Simulation summary

## dissociative (e,2e) ionization of gas-phase W(CO)₂(NH₃) to CO⁺ and neutral W(CO)(NH₃)
CCSD(T)//ωB97X-D3(BJ) results
remark: not checked against measurements
thermochemical threshold E_th(0 K): 16.14 eV